{"formula": "Nb1 Ti2 Zn3", "sg": "#123", "case": "(1 1 0) surface plane, d_slab = 4.0 Å", "xc": "r²SCAN", "mean distance to the nearest neighbour [Å]": 2.657, "distance between the film's outermost nuclei [Å]": 1.946, "shortest distance between two atoms [Å]": 2.632}
{"formula": "Al1 Ta1", "sg": "#141", "case": "(0 0 1) surface plane, d_slab = 10.7 Å", "xc": "r²SCAN", "mean distance to the nearest neighbour [Å]": 2.780, "distance between the film's outermost nuclei [Å]": 8.614, "shortest distance between two atoms [Å]": 2.779}
{"formula": "Ba5 Bi5 Ga2", "sg": "#12", "case": "(1 1 0) surface plane, d_slab = 4.5 Å", "xc": "r²SCAN", "mean distance to the nearest neighbour [Å]": 3.100, "distance between the film's outermost nuclei [Å]": 3.716, "shortest distance between two atoms [Å]": 2.745}
{"formula": "TaNbWMo", "case": "(110) film, about 9 Å thick, with Cu for the outermost Mo", "xc": "PBEsol", "mean distance to the nearest neighbour [Å]": 2.642, "height between the outermost atoms [Å]": 6.621, "distance from a replaced site to the nearest atom of the rest of the film [Å]": 2.615}